AlTi (11-20) (P-6m2, No. 187), 10.0 Å film by r2SCAN -> vacuum work function 3.49 eV
CNVW (11-20) (R3m, No. 160), 7.5 Å film by r2SCAN+rVV10 -> vacuum work function 4.26 eV
IMoP (P63mc, No. 186), 2D sheet, 1 layer by rev-vdW-DF2 (remark: doubtful) -> vacuum work function 3.61 eV
C2MoW (10-10) (P-3m1, No. 164), 7.6 Å film by PBE -> vacuum work function 4.66 eV